Within r2SCAN+rVV10, one He atom in Ta3N5 in non-crystalline form (at rest in the deepest energy well of a single cell, centered 2.39 Å from the closest atom of the undisturbed matrix, with a closest contact of 2.46 Å between He and N) (remark: a learned potential made the glass; bonds of the glass change; counted from a lower form of the glass) is found to have a Bader charge of He of -0.04 e, a largest displacement of an atom of the glass of 0.91 Å and a strain energy of the glass of 0.03 eV.
Erbium substituting for tellurium in paratellurite (tellurium dioxide) was studied in HSE (remark: the host's gap may be too narrow; not checked against measurements; 4f levels left out), where its transition level above valence band (+2/+1) equals 0.94 eV, its transition level below conduction band (+2/+1) equals 3.26 eV, its transition level above valence band (+1/-1) equals 0.94 eV and its transition level below conduction band (+1/-1) equals 3.25 eV.
Within r²SCAN, lithium diffusing interstitially in titanium silicocarbide [P6_3/mmc] is found to have a Bader charge of Li (in the lowest state) of 0.78 e, a magnetic moment of Li (in the lowest state) of 0 μB, a relaxation volume (in the lowest state) of 8.9 Å³, a shortest Li-Si distance (in the lowest state) of 2.22 Å and a shortest Li-Ti distance (in the lowest state) of 2.70 Å.
The nitrogen–nitrogen complex (N_O–N_O) in periclase (magnesia) (q = +2, S = 1, near-D2h (mmm) point group) was studied in DD-PBE0 on HSE06 geometries (remark: such values missed their lab check; not corrected for spin contamination; values under 150 MHz may be the supercell's), where its zero-field splitting D (spin-spin part only) equals 24961 MHz and its size of the zero-field splitting E (spin-spin part only) equals 42 MHz.
Within r²SCAN, indium(III) arsenide [F-43m] ((110) equi-biaxial tensile straining with free Poisson relaxation perpendicular to the plane) is found to have a stiffness of the softest long-wavelength acoustic wave (at 14% biaxial strain) of 6.7 GPa.
One Kr atom in La2Si2O7 in non-crystalline form (bottleneck of one cell, d(center–nearest atom) = 1.98 Å in the unperturbed host, guest–host d_min = 2.78 Å for Kr···O) was studied in rev-vdW-DF2 on r2SCAN+rVV10 geometries (remark: not checked against measurements; a learned potential made the glass; bonds of the glass change; the gas only turns or shifts at the saddle; a lower path may be missing), where its barrier to permeation (highest point of the easiest path through the glass, relative to the free gas) equals 3.31 eV.
the reaction Hf(N(CH3)2)3(NH)* → Hf(N(CH3)2)3N* + H* on Hf/N-terminated HfN(100) was studied in harmonic transition-state theory on r2SCAN+rVV10//rev-vdW-DF2 (remark: the same calculation in rev-vdW-DF2 missed its lab check on barriers), where its log10 of the forward rate constant in s⁻¹ (200 °C) equals -3.7, its log10 of the forward rate constant in s⁻¹ (300 °C) equals -0.9, its log10 of the forward rate constant in s⁻¹ (400 °C) equals 1.1 and its log10 of the backward rate constant in s⁻¹ (300 °C, per site at unit coverages) equals -1.4.
the reaction Ru(cymene)(chd)* → Ru(cyclo[CH2CHCHCHCHCH])(cymene)* + H* on Ru(0001) precovered with 7.5 O per nm² (1.59 nm² cell, chd: 1,3-cyclohexadiene, cymene: p-cymene) was studied in rev-vdW-DF2 (remark: this method missed its lab check on clean surfaces' barriers; any barrier to entering the layer is left out), where its energy of the transition state relative to the gas-phase reactant equals -0.74 eV.
The reaction Ge2H6(g) → Ge2H5* + H* (dissociative adsorption) at the two atoms of one dimer (bare Ge and bare Ge) on otherwise Cl-passivated Ge(001)-2×1 surface (in-plane supercell area 2.56 nm²) was studied in HSE06-D3(BJ)//r2SCAN+rVV10 (remark: r2SCAN+rVV10 missed its lab check on barriers), where its activation barrier (from the adsorbed state) equals 0.57 eV, its transition-state energy (relative to the separated reactants) equals -0.43 eV and its reverse barrier equals 1.66 eV.
Within HSE06//r2SCAN+rVV10, the reaction HBr(g) → HBr(surface, split or whole) on initially clean amorphous Al2O3 after adsorption of 0.9 HBr/nm² (1.11 nm² slab cell) (remark: not checked against measurements; a rebuilt layer, which a real surface needn't reach; one patch of a glass that a learned potential made) is found to have a mean reaction energy (from zero up to this coverage) of -2.32 eV.
Within RPBE ΔSCF on r2SCAN+rVV10 geometries, an O atom (bonded to H and C, and to Si of the surface) of intact adsorbed tBuOH on bare CoSi2(111) slab whose topmost trilayer is Si–Co–Si (0.91 nm⁻² coverage) (remark: not checked against measurements) is found to have a core-level O 1s binding-energy shift (relative to O bonded to H and C in gaseous tBuOH, after adding the adsorbate-free surface's work function) of 0.24 eV.
Within HSE, C on As's site next to Ga on As's site in zinc-blende GaAs [F-43m] (in its lowest form at each charge) (remark: the spin is unsure) is found to have a lowest principal value of the elastic dipole (positive if it expands the crystal) (charge 0) of -11.7 eV, a middle principal value of the elastic dipole (positive if it expands the crystal) (charge 0) of -9.6 eV and a highest principal value of the elastic dipole (positive if it expands the crystal) (charge 0) of -2.3 eV.